With HSE06, we obtain for t-Hf$_{0.5}$Zr$_{0.5}$O$_{2}$:Er (P42/nmc) with 12.5% Er on the cation sublattice and 3.12% charge-compensating V_O on the O sublattice (zero pressure, one Hf$_{14}$Zr$_{14}$Er$_{4}$O$_{62}$ SQS) (remark: not checked against measurements; the tetragonal cell is distorted, and is tetragonal only on average) an average ion-clamped dielectric constant ε$_{∞}$ of 4.48.
Calculations on the polar Pca2₁ phase of HfO$_{2}$ with 3.12 cat.% Co and compensating vacancies on 1.56% of O sites (zero pressure, one Hf$_{31}$CoO$_{63}$ SQS) with PBEsol (remark: not checked against measurements) yield an average ion-clamped dielectric constant ε$_{∞}$ of 5.15.
Calculations on ZrO$_{2}$ with the monoclinic P21/c structure, Gd acceptors on 6.25% of the cation sublattice, O-site vacancies (1.56%) providing charge compensation (zero pressure, one Zr$_{30}$Gd$_{2}$O$_{63}$ SQS) with HSE06 (remark: not checked against measurements) yield an average ion-clamped dielectric constant ε$_{∞}$ of 4.44.
With HSE06, we obtain for HfO$_{2}$:Zr (Pca2₁, Zr on 50% of cation sites) (zero pressure, one Hf$_{16}$Zr$_{16}$O$_{64}$ SQS) (remark: not checked against measurements) an average ion-clamped dielectric constant ε$_{∞}$ of 4.56.
Calculations on the polar Pca2₁ phase of Hf$_{0.5}$Zr$_{0.5}$O$_{2}$ with 18.8 cat.% Sb and compensating vacancies on 4.69% of O sites (zero pressure, one Hf$_{13}$Zr$_{13}$Sb$_{6}$O$_{61}$ SQS) with LDA (remark: not checked against measurements) yield an average ion-clamped dielectric constant ε$_{∞}$ of 5.70.
Calculations on gadolinium–silicon co-doped tetragonal HfO$_{2}$ (P42/nmc), on 6.25% and 3.12% of cation sites respectively, with 1.56% of O sites vacant as compensation (zero pressure, one Hf$_{29}$Gd$_{2}$SiO$_{63}$ SQS) with r²SCAN+rVV10 (remark: not checked against measurements; the tetragonal cell is distorted, and is tetragonal only on average; the cell is held, and may deform if free; the atoms moved further after the cell was relaxed, which leaves some stress) yield an average ion-clamped dielectric constant ε$_{∞}$ of 4.66.
With r²SCAN+rVV10, we obtain for HfO$_{2}$ in space group Pca2₁ (No. 29) (fully relaxed cell) (remark: not checked against measurements) an average ion-clamped dielectric constant ε$_{∞}$ of 4.73.
With r2SCAN, we obtain for tetragonal (P42/nmc) HfO2 with Ti on 12.5% of the cation sites (stress-free, one quasi-random Hf28Ti4O64 cell) (remark: not checked against measurements; the tetragonal cell is distorted, and is tetragonal only on average; the cell is held, and may deform if free) an average ion-clamped dielectric constant ε$_{∞}$ of 4.87.
Calculations on cation-codoped polar orthorhombic Hf$_{0.5}$Zr$_{0.5}$O$_{2}$ containing Sc (3.12% of cation sites) and P (3.12% of cation sites) (zero pressure, one Hf$_{15}$Zr$_{15}$ScPO$_{64}$ SQS) with r2SCAN (remark: not checked against measurements) yield an average ion-clamped dielectric constant ε$_{∞}$ of 4.79.
With PBEsol, we obtain for HfO$_{2}$ with the monoclinic P21/c structure, Mn acceptors on 3.12% of the cation sublattice, O-site vacancies (1.56%) providing charge compensation (zero pressure, one Hf$_{31}$MnO$_{63}$ SQS) (remark: not checked against measurements) an average ion-clamped dielectric constant ε$_{∞}$ of 4.95.
Calculations on yttrium–scandium co-doped tetragonal ZrO$_{2}$ (P42/nmc), on 3.12% and 3.12% of cation sites respectively, with 1.56% of O sites vacant as compensation (zero pressure, one Zr$_{30}$YScO$_{63}$ SQS) with r2SCAN (remark: not checked against measurements) yield an average ion-clamped dielectric constant ε$_{∞}$ of 5.02.
With HSE06, we obtain for aluminum–silicon co-doped tetragonal HfO$_{2}$ (P42/nmc), on 12.5% and 6.25% of cation sites respectively, with 3.12% of O sites vacant as compensation (zero pressure, one Hf$_{26}$Al$_{4}$Si$_{2}$O$_{62}$ SQS) (remark: not checked against measurements; the tetragonal cell is distorted, and is tetragonal only on average) an average ion-clamped dielectric constant ε$_{∞}$ of 4.12.
With HSE06, we obtain for monoclinic (P21/c) HfO$_{2}$:Zr, 50% cation substitution, dopants in successive adjacent cation planes perpendicular to the polar phase's c direction (σ = 0, Hf$_{16}$Zr$_{16}$O$_{64}$ supercell) (remark: not checked against measurements) an average ion-clamped dielectric constant ε$_{∞}$ of 4.39.
With LDA, we obtain for tetragonal (P42/nmc) Hf0.5Zr0.5O2 with Gd on 6.25% of the cation sites and compensating vacancies on 1.56% of the O sites (clamped to the polar phase's (001) plane at +3% biaxial strain, in its own lowest orientation, one quasi-random Hf15Zr15Gd2O63 cell) (remark: not checked against measurements; the tetragonal cell is distorted, and is tetragonal only on average) an average ion-clamped dielectric constant ε$_{∞}$ of 5.21.
With r2SCAN, we obtain for t-HfO$_{2}$:Gd (P42/nmc) with 12.5% Gd on the cation sublattice and 3.12% charge-compensating V_O on the O sublattice (epitaxially strained to the (001) plane of the polar phase at +2% biaxial strain, in its own lowest-energy orientation, single Hf$_{28}$Gd$_{4}$O$_{62}$ SQS) (remark: not checked against measurements; the tetragonal cell is distorted, and is tetragonal only on average) an average ion-clamped dielectric constant ε$_{∞}$ of 4.52.
Calculations on tetragonal Hf$_{0.5}$Zr$_{0.5}$O$_{2}$:Ti (P42/nmc, Ti at 6.25% of cations) (epitaxially strained to the (111) plane of the polar phase at +1% biaxial strain, in its own lowest-energy orientation, single Hf$_{15}$Zr$_{15}$Ti$_{2}$O$_{64}$ SQS) with PBEsol (remark: not checked against measurements; the tetragonal cell is distorted, and is tetragonal only on average) yield an average ion-clamped dielectric constant ε$_{∞}$ of 5.43.
With r2SCAN, we obtain for the polar Pca2₁ phase of ZrO$_{2}$ with 6.25 cat.% Dy and compensating vacancies on 1.56% of O sites (zero pressure, one Zr$_{30}$Dy$_{2}$O$_{63}$ SQS) (remark: not checked against measurements) an average ion-clamped dielectric constant ε$_{∞}$ of 4.96.
With r²SCAN+rVV10, we obtain for tetragonal ZrO$_{2}$:Ge (P42/nmc, Ge at 6.25% of cations) (epitaxially strained to the (001) plane of the polar phase at -3% biaxial strain, in its own lowest-energy orientation, single Zr$_{30}$Ge$_{2}$O$_{64}$ SQS) (remark: not checked against measurements) an average ion-clamped dielectric constant ε$_{∞}$ of 5.00.
With r2SCAN, we obtain for HfO$_{2}$ with the monoclinic P21/c structure, Sc acceptors on 12.5% of the cation sublattice, O-site vacancies (3.12%) providing charge compensation (zero pressure, one Hf$_{28}$Sc$_{4}$O$_{62}$ SQS) (remark: not checked against measurements) an average ion-clamped dielectric constant ε$_{∞}$ of 4.47.
With PBEsol, we obtain for P21/c-phase HfO$_{2}$ with 6.25% of the cation sites taken by La and 3.12% of the anion sites taken by F (zero pressure, one Hf$_{30}$La$_{2}$O$_{62}$F$_{2}$ SQS) (remark: not checked against measurements) an average ion-clamped dielectric constant ε$_{∞}$ of 4.86.
With r²SCAN+rVV10, we obtain for tetragonal Hf$_{0.5}$Zr$_{0.5}$O$_{2}$:Ce (P42/nmc, Ce at 25% of cations) (zero pressure, one Hf$_{12}$Zr$_{12}$Ce$_{8}$O$_{64}$ SQS) (remark: not checked against measurements; the tetragonal cell is distorted, and is tetragonal only on average) an average ion-clamped dielectric constant ε$_{∞}$ of 5.46.
Calculations on monoclinic Hf$_{0.75}$Zr$_{0.25}$O$_{2}$ (P21/c) (zero pressure, one Hf$_{24}$Zr$_{8}$O$_{64}$ SQS) with HSE06 (remark: not checked against measurements) yield an average ion-clamped dielectric constant ε$_{∞}$ of 4.33.
With PBEsol, we obtain for yttrium–germanium co-doped tetragonal Hf$_{0.5}$Zr$_{0.5}$O$_{2}$ (P42/nmc), on 12.5% and 6.25% of cation sites respectively, with 3.12% of O sites vacant as compensation (zero pressure, one Hf$_{13}$Zr$_{13}$Y$_{4}$Ge$_{2}$O$_{62}$ SQS) (remark: not checked against measurements) an average ion-clamped dielectric constant ε$_{∞}$ of 5.16.
With r²SCAN+rVV10, we obtain for monoclinic (P21/c) HfO2 with Ga on 18.8% of the cation sites and compensating vacancies on 4.69% of the O sites (stress-free, one quasi-random Hf26Ga6O61 cell) (remark: not checked against measurements) an average ion-clamped dielectric constant ε$_{∞}$ of 4.40.